First-principles data

Calculations on Cd1 Pb1 Te2 (space group R-3m, No. 166) with PBEsol yield a softest optical mode frequency at q = 0 (negative if unstable) of 54.89 cm⁻¹.
Calculations on Fe2 Ni3 (space group Immm, No. 71) with EAM (force field) yield a softest optical mode frequency at q = 0 (negative if unstable) of 65.08 cm⁻¹.
Calculations on Mo1 Si4 W1 (space group Cmmm, No. 65) with PBE yield a softest optical mode frequency at q = 0 (negative if unstable) of 171.9 cm⁻¹.
Calculations on Cu4 O1 S1 (space group P-43m, No. 215) with SevenNet-0 (machine-learned potential) yield a softest optical mode frequency at q = 0 (negative if unstable) of -33.66 cm⁻¹.
With LDA, we obtain for Al1 Ga4 P5 (space group R3m, No. 160) a softest optical mode frequency at q = 0 (negative if unstable) of 58.85 cm⁻¹.
With PBEsol, we obtain for MnFePdSi (space group F-43m) a softest optical mode frequency at q = 0 (negative if unstable) of 213.5 cm⁻¹.
With PBEsol, we obtain for Si2 Ti1 V1 (space group Cmmm, No. 65) a softest optical mode frequency at q = 0 (negative if unstable) of 83.80 cm⁻¹.
With MACE-MPA-0 (machine-learned potential), we obtain for Ir1 O4 Ti1 (space group Cmmm, No. 65) a softest optical mode frequency at q = 0 (negative if unstable) of -174.7 cm⁻¹.
Calculations on CdHgZn2S4 (space group P3m1) with Stillinger-Weber (force field) yield a softest optical mode frequency at q = 0 (negative if unstable) of 45.48 cm⁻¹.
Calculations on Ga1 O3 Sc1 (space group C2/m, No. 12) with PBE yield a softest optical mode frequency at q = 0 (negative if unstable) of 91.72 cm⁻¹.
With MACE-MPA-0 (machine-learned potential), we obtain for Co2 Si2 Ta1 Ti1 (space group Pmn2<sub>1</sub>, No. 31) a softest optical mode frequency at q = 0 (negative if unstable) of 115.0 cm⁻¹.
Calculations on TiNbGe2Si2 (space group C2) with PET-OMat-S (machine-learned potential) yield a softest optical mode frequency at q = 0 (negative if unstable) of 127.5 cm⁻¹.
With MACE-MPA-0 (machine-learned potential), we obtain for Co2 Si2 Th1 (space group I4/mmm, No. 139) a softest optical mode frequency at q = 0 (negative if unstable) of 118.8 cm⁻¹.
Calculations on C1 N5 Ti6 (space group C2/m, No. 12) with SevenNet-0 (machine-learned potential) yield a softest optical mode frequency at q = 0 (negative if unstable) of 152.2 cm⁻¹.
With PBEsol, we obtain for Co1 Cu1 Ni2 (space group Pmm2, No. 25) a softest optical mode frequency at q = 0 (negative if unstable) of 137.1 cm⁻¹.
With MACE-MPA-0 (machine-learned potential), we obtain for Ge1 Si5 W3 (space group Fmm2, No. 42) a softest optical mode frequency at q = 0 (negative if unstable) of 119.7 cm⁻¹.
With PET-OMat-S (machine-learned potential), we obtain for Cd2Zn3S3Se2 (space group R3m) a softest optical mode frequency at q = 0 (negative if unstable) of 34.53 cm⁻¹.
Calculations on Hf1 Pt1 Si2 (space group Pmn2<sub>1</sub>, No. 31) with PET-OMAD-S (machine-learned potential) yield a softest optical mode frequency at q = 0 (negative if unstable) of 87.94 cm⁻¹.
With MACE-MPA-0 (machine-learned potential), we obtain for Co2 Cu1 Ni2 (space group Immm, No. 71) a softest optical mode frequency at q = 0 (negative if unstable) of 117.3 cm⁻¹.
Calculations on PdAuSn8 (space group C222) with MACE-MPA-0 (machine-learned potential) yield a softest optical mode frequency at q = 0 (negative if unstable) of 27.57 cm⁻¹.
With PBEsol, we obtain for Ge1 Li2 O4 Zn1 (space group C2/m, No. 12) a softest optical mode frequency at q = 0 (negative if unstable) of 150.9 cm⁻¹.
With Stillinger-Weber (force field), we obtain for Hg1 Se1 Te1 Zn1 (space group P3m1, No. 156) a softest optical mode frequency at q = 0 (negative if unstable) of 56.52 cm⁻¹.
Calculations on C3 Ge1 Si3 Sn1 (space group P3m1, No. 156) with PET-OMat-S (machine-learned potential) yield a softest optical mode frequency at q = 0 (negative if unstable) of 83.81 cm⁻¹.
Calculations on Bi2 Sb4 Se3 Te6 (space group C2/m, No. 12) with PET-OMat-S+D3(BJ) (machine-learned potential) yield a softest optical mode frequency at q = 0 (negative if unstable) of 34.40 cm⁻¹.
With PBE+D3(BJ)-ATM, we obtain for In2 S1 Se1 (space group P-3m1, No. 164) a softest optical mode frequency at q = 0 (negative if unstable) of 18.59 cm⁻¹.
With PBE, we obtain for Cs1 Ga2 Rb1 S4 (space group C2, No. 5) a softest optical mode frequency at q = 0 (negative if unstable) of 18.48 cm⁻¹ and a one-third of the trace of the high-frequency dielectric tensor of 3.667.
With PBEsol, we obtain for Hf1 O4 W1 (space group P2<sub>1</sub>, No. 4) a softest optical mode frequency at q = 0 (negative if unstable) of 114.4 cm⁻¹.
With PBE, we obtain for Co2 Fe3 Ni1 (space group P4/mmm, No. 123) a softest optical mode frequency at q = 0 (negative if unstable) of 130.7 cm⁻¹.
Calculations on As1 Ga4 P1 Sb2 (space group Cm, No. 8) with PET-OMat-S (machine-learned potential) yield a softest optical mode frequency at q = 0 (negative if unstable) of 46.57 cm⁻¹.
With PET-OMat-S (machine-learned potential), we obtain for Ca1 La5 (space group C2/m, No. 12) a softest optical mode frequency at q = 0 (negative if unstable) of 28.61 cm⁻¹.
Calculations on N5 Ti4 Zr1 (space group I4/m, No. 87) with PET-OMat-S (machine-learned potential) yield a softest optical mode frequency at q = 0 (negative if unstable) of 166.4 cm⁻¹.
Calculations on Ge1 Ni2 Si1 (space group Pmn2<sub>1</sub>, No. 31) with MACE-MPA-0 (machine-learned potential) yield a softest optical mode frequency at q = 0 (negative if unstable) of 119.0 cm⁻¹.